At the PBEsol on r2SCAN geometries level, the recoil ejection of SiBr from the surface of Br-modified H-Si(111) (originally one H on each top Si, 2.6 Br/nm² in place of H) (kick along the outward normal to the group SiBr as a whole, which has 3 Si-Si bonds to the surface and whose Si lies 2.25 Å below the highest atom, 1.15 nm² cell at 0 K) (remark: the same calculation in r2SCAN missed its lab check on differences between elements' cohesive energies) shows a frozen-atom removal energy (to take neutral SiBr far away with every atom frozen) of 6.13 eV.
According to HSE06 on r2SCAN geometries, the recoil ejection of OH from the surface of initially bare amorphous HfO2, then modified (added HF: 2.5 per nm²) (kick along the outward normal to the group OH as a whole, which has 3 O-Hf bonds to the surface and whose O lies 1.76 Å below the highest atom, 1.19 nm² cell at 0 K) (remark: not checked against measurements; a learned potential made the glass) has a frozen-atom removal energy (to take neutral OH far away with every atom frozen) of 6.15 eV.